Simulation summary

crystal & space group & case & experiment & functional & result \\
\hline
(100)-oriented Nb1 Sb1 Si1 surface & P4/nmm & 7.3 Å thick & - & r2SCAN+SOC & work function 4.34 eV \\
B2 N1 P1 & Amm2 & - & - & DFT (LDA) & ΔH$_{mix}$ relative to BN (Fmm2) and BP (Fmm2) 398.6 meV per atom \\
Au8 Hf3 In4 Zr5 & Amm2 & - & - & SOGGA11 & average DOS within approximately ±0.4 eV of the Fermi level 0.557 states/eV per atom; ΔH$_{mix}$ relative to Hf$_{2}$Au$_{2}$In (P42/mnm) and Zr$_{2}$Au$_{2}$In (P42/mnm) 0.508 meV per atom \\
Pb1 S1 & P6$_{3}$/mmc & - & Pb1 S1 (Fm-3m): bulk modulus 52.9 GPa & DFT (LDA) & bulk modulus 62 GPa \\
La3 S1 Te2 & P$\bar{3}$m1 & bromine dopant on a tellurium site, sublattice concentration 1/8 & - & PET-MAD-S 1.6 (machine-learned potential) & substitution energy 0.43 eV \\
Mo3 S6 Se2 Sn1 & P3m1 & germanium dopant on a tin site, sublattice concentration 1/4 & - & r2SCAN+rVV10 & substitution energy 0.20 eV \\
(001)-oriented Ni4 Pt5 surface & C2/m & 7.6 Å thick & - & PBEsol+DMFT & computed band gap 0.00 eV \\
Mg5Zn2In & Fmmm & - & - & DFT (PBEsol) & average DOS within approximately ±0.4 eV of the Fermi level 0.390 states/eV per atom \\